Simulation summary

[r²SCAN+rVV10] GeSe2 [No. 72] (remark: elastically unstable): second-order elastic constant C44 = 3.1 GPa, second-order elastic constant C55 = -0.9 GPa, second-order elastic constant C66 = 12.4 GPa
[r²SCAN] Rb2Pa3UO12 [No. 166]: magnetic moment per atom = 0.04 Bohr magnetons per atom
[r²SCAN] HfZr2Al2 [No. 127]: second-order elastic constant C11 = 213 GPa, second-order elastic constant C12 = 57.2 GPa, second-order elastic constant C13 = 87.4 GPa, second-order elastic constant C33 = 156 GPa, second-order elastic constant C44 = 106 GPa, second-order elastic constant C66 = 86.0 GPa
[r²SCAN] Zr7Rh2Pt2 [No. 44]: theoretical band gap E_g = 0.00 eV
[r²SCAN+rVV10] YIn4I7 [No. 12]: d_NN(Y–I) = 2.92 Å, d_NN(In–I) = 3.10 Å
[r²SCAN+SOC] Ba2Pd(AsO4)2 [C2/m]: r²SCAN bandgap including SOC = 1.98 eV
[r²SCAN] NaHgCdF6 [No. 7]: V_zz(Na) = -0.92 ×10²¹ V/m², η of the EFG at Na = 0.53, absolute value of the nuclear quadrupole coupling constant of sodium = 2.32 MHz, highest pure quadrupole resonance frequency of sodium = 1.21 MHz, V_zz(Cd) = 7.39 ×10²¹ V/m², η of the EFG at Cd = 0.27
[r²SCAN+rVV10] Cs3YU2Te6 [No. 12]: spin splitting between the valence band edges = 1.43 eV, absolute difference between majority- and minority-spin CBM energies = 0.26 eV
[r²SCAN] Ti3MoPd [Cmcm]: ΔH_f = -0.32 eV atom⁻¹
[r²SCAN] CeIr2Si [No. 141]: second-order elastic constant C11 = 251 GPa, second-order elastic constant C12 = 105 GPa, second-order elastic constant C13 = 135 GPa, second-order elastic constant C33 = 292 GPa, second-order elastic constant C44 = 56.2 GPa, second-order elastic constant C66 = 97.3 GPa
[r²SCAN] CaCrOsP2 [No. 119]: magnetic moment per atom = 0.53 Bohr magnetons per atom
[r²SCAN] BaGaGe [P63/mmc]: absorption cross section per unit volume of a small sphere in water from 400 to 700 nm = 12 μm²/μm³, absorption cross section per unit volume of a small sphere in water from 700 to 1350 nm = 7.3 μm²/μm³
[r²SCAN] ScCrC2 [No. 194]: number of 3d electrons per scandium atom in filled states = 1.8, normalized first moment of the occupied Sc 3d projected density of states about E_F = -3.37 eV, number of 3d electrons per chromium atom in filled states = 5.0, normalized first moment of the occupied Cr 3d projected density of states about E_F = -3.04 eV, number of 2p electrons per carbon atom in filled states = 3.3, normalized first moment of the occupied C 2p projected density of states about E_F = -5.15 eV
[r²SCAN] L12 NbCo3: absorption cross section per unit volume of a small sphere in water from 400 to 700 nm = 6.3 μm²/μm³, absorption cross section per unit volume of a small sphere in water from 700 to 1350 nm = 1.9 μm²/μm³
[r²SCAN] Co3In4 [R-3m]: ΔH_f = 0.14 eV atom⁻¹
[r²SCAN] Ti3Nb2Mo2 [No. 12] (remark: metallic, and in good metals electrons carry most of the heat): Pugh ratio (K/G) = 4.51, v_l = 5.33 km/s, shear sound velocity = 2.21 km/s, v_m = 2.50 km/s, θ_Debye = 291 K, minimum phonon thermal conductivity = 0.83 W/m·K
[r²SCAN+rVV10] SbI2F6 [P-1]: theoretical direct gap E_g,dir with spin-orbit coupling included = 0.69 eV
[r²SCAN] La2Ni3CuGe4 [No. 115]: absorptive part ε_2 of the interband dielectric function averaged from 800 to 2500 nm = 28
[r²SCAN] Sr2BiAuO6 [No. 12]: ΔH_f = -1.74 eV atom⁻¹
[HSE06] NaAmW2O8 [No. 82]: theoretical band gap E_g = 3.52 eV
[r²SCAN+U] Sr2NiRuO6 [No. 87]: magnetic moment per atom = 0.40 Bohr magnetons per atom
[r²SCAN] Sr8PtAg2 [C2/m]: ρ × λ (worst axis) = 43.8 ×10⁻¹⁶ Ω m²
[r²SCAN+rVV10] C14H16N2OS [No. 4]: d_NN(C–H) = 1.08 Å, d_NN(C–N) = 1.28 Å, distance between nearest carbon atoms = 1.37 Å, d_NN(O–N) = 1.38 Å, d_NN(C–S) = 1.71 Å
[HSE06] NaEuTiNbO6F [Imma]: theoretical band gap E_g = 2.29 eV